Calculated properties

ZnGeO3 (space group Pnma), (100) surface, 10.1 Å film
functional: MS-B86bl
CBM depth below vacuum: 4.6 eV